First-principles data

1. β-Si3N4(0001) (NH2: 6.0 nm⁻², NH: 6.0 nm⁻²), band of the Hf-N stretch of NH2 bonded to Hf (the lower in wavenumber of 2 such; one mode per cell) at the reacting site after the step N-HfCl2(NH2)* + NH3 → N-HfCl(NH2)2* + HCl (earlier: HfCl4 binds at N-H and loses Cl as HCl, then NH3 replaces the grafted group's Cl with NH2, releasing HCl), in-plane cell area of 1.5 nm²: DFT-PBEsol (remark: such values missed their lab check in r2SCAN+rVV10; the product may have lower forms; less sure, as it couples to atoms that were held) vibrational frequency in the harmonic approximation 470 cm^-1
2. bare Ru(0001), band of the twist of CH2 bonded to C and two Ru (one mode per cell) at the reacting site after the step Et* → CH2=CH2* + H* (earlier: Et is adsorbed alone), 1.0 nm² cell: rev-vdW-DF2 (remark: such values missed their lab check in r2SCAN+rVV10; the product may have lower forms) vibrational frequency in the harmonic approximation 822 cm^-1
3. 3C-SiC, C self-interstitial (C_i), 3C polytype, charge +2, D2d symmetry, local vibrational mode: the 2nd highest of 2, an asymmetric Si-C-Si stretch, degenerate, in a phonon gap: HSE06 at r2SCAN's lattice (remark: its lab check passed, but had no case like this) vibrational frequency in the harmonic approximation 700 cm^-1
4. ferroelectric orthorhombic HfO2, pair made of a Si atom occupying a Hf lattice site and a C atom occupying an O lattice site (Si_Hf–C_O), charge -2, at a 4-fold site of O, C1 symmetry, local vibrational mode: the highest of 2, mainly a stretch of Si-C: PBEsol at r2SCAN's lattice (remark: its lab check passed, but had no case like this) vibrational frequency in the harmonic approximation 834 cm^-1